Computed values

r2SCAN+rVV10 run on one Ar atom on free-standing monolayer 1H-MoS2 with a vacancy of one Mo and three of its S neighbours (cut from the upper face), at the transition state for passing through (remark: the defect has reconstructed, with an atom moved to another site) finished: pore expansion, average in-plane shift of the nearest Mo atoms away from the guest = 0.12 angstrom, maximum displacement d_max of any atom in the sheet = 1.54 angstrom, sheet deformation energy = 2.67 eV, total magnetic moment μ_tot (spin contribution) = 0.00 μ_B, magnitude of the strongest oppositely oriented atomic moment, PAW-sphere integration = 0.58 μ_B, magnitude of the largest atomic moment in its PAW sphere = 0.58 μ_B